Computed values

Crystal; Space group; System; Method; Remark; Conduction-band effective mass [m₀]
Mg2ZnCdHg2Te6; Pmn21; 2 + 2 superlattice; DFT-PBEsol; -; 0.06
CsSnClI2; P4/mmm; -; MS2; -; 0.07
half-Heusler ZrNiGe; F-43m; -; DFT-PBEsol; -; 0.66
Mg3Zn3SSe5; Cm; 2 + 2 superlattice; DFT-PBE; -; 0.14
Al2Ga2P2AsSb; Cm; 4 + 4 superlattice; DFT-PBEsol; -; 0.13
Na2Mg2SbAs; Pmma; 1 + 1 superlattice; DFT-PBEsol; -; 0.14
LaScTaNbO8; Cm; 1 + 1 superlattice; r2SCAN+D3(BJ)-ATM; doubtful; 1.60
HfZrSn2O8; P2_1; 2 + 2 superlattice; DFT-PBEsol; -; 0.39
ordered CsI0.5Br0.5; Pmma; 2 + 2 superlattice; PBE+D3(BJ); -; 0.30
K2TeCl6; Fm-3m; -; DFT-PBE; -; 0.45
cubic perovskite MgRbF3; Pm-3m; -; WC; -; 0.47
LiNbO3-type LiTaO3; -; -; DFT-PBEsol; -; 0.98